Simulation summary

ScRuPtZn (Pmmm) / r²SCAN / L* value: 79 / a* coordinate in CIELAB color space: -3 / CIELAB b*: 2 / CIE 1976 a,b chroma: 4
C14H16N2O6Zn (#14) / r²SCAN+rVV10 / me* at 10° from [101]: 12 m_0 / electron effective mass along b: 29 m_0 / me* at 4° from [10−1]: 49 m_0
Sc2SeI2 (R-3m) / HSE / theoretical energy band gap: 0.00 eV
Ta3ZnC2 (#194) / r²SCAN / theoretical Eg^SOC: 0.00 eV
Zn4Al3 (#12) / r²SCAN / real dielectric function ε1(633 nm): -41 / optical dielectric constant (imaginary part, 633 nm): 37
Na2V(CO3)(PO4) (P21) / HSE / max. abs. magnetic moment per V atom (within atomic spheres): 1.54 μB
MoF3 (Pm-3m) / r²SCAN+U / theoretical energy band gap: 4.14 eV
SrIn2Te2Se2 (#66) / r²SCAN+rVV10 / Vzz at the Sr nucleus: -3.19 ×10²¹ V/m² / η of the EFG at Sr: 0.16 / size of the Sr NMR quadrupolar coupling CQ: 23.5 MHz / highest Sr NQR frequency: 3.91 MHz / Vzz at the In nucleus: -4.49 ×10²¹ V/m² / η of the EFG at In: 0.84
BaIn4I6 (#8) / r²SCAN+rVV10 / formation energy per atom: -0.88 eV per atom
FrCu2ICl2 (#11) / HSE / theoretical lowest direct bandgap: 3.42 eV / theoretical Eg^SOC: 3.35 eV / theoretical smallest direct gap including spin–orbit coupling (SOC): 3.35 eV
Rb3AgPb2F9 (#164) / r²SCAN / formation energy per atom: -2.44 eV per atom
C7H10FN3O3S (P-1) / r²SCAN+rVV10 shifted to the HSE06 gap / refractive index in the long-wavelength limit: 1.68 / optical permittivity ε_opt: 2.81 / n at 589 nm: 1.71 / long-wavelength Δn: 0.185 / optical birefringence at 589 nm: 0.205 / Abbe no.: 31